At the ωB97M-V/SMD//B3LYP-D4 with no outer waters level, the aqueous species TiCl(OH)3(H2O)2⁻ (spin-1/2, in a distorted octahedral environment) shows an intrinsic atomic orbital charge on Ti of 1.26 e, an intrinsic atomic orbital charge on the Cl ligand of -0.68 e, a mean intrinsic atomic orbital charge per hydroxide ligand of -0.57 e, a mean intrinsic atomic orbital charge per water ligand of 0.06 e, an intrinsic atomic orbital charge on the most positive H of 0.428 e and a spin population on Ti of 0.98.
At the ωB97M-V/SMD//B3LYP-D4 with no outer waters level, [TiO(C2H6O2)(H2O)3]²⁺(aq) (distorted octahedral, singlet, ligand bound by 2 alcohol OH, protonated at coordinated alcohol O ×2; ligand, in any protonation state: ethylene glycol) shows an intrinsic atomic orbital charge on Ti of 1.45 e, an intrinsic atomic orbital charge on the ethylene glycol ligand of 0.38 e, an intrinsic atomic orbital charge on the oxo ligand of -0.54 e, a mean intrinsic atomic orbital charge per water ligand of 0.24 e and an intrinsic atomic orbital charge on the most positive H of 0.457 e.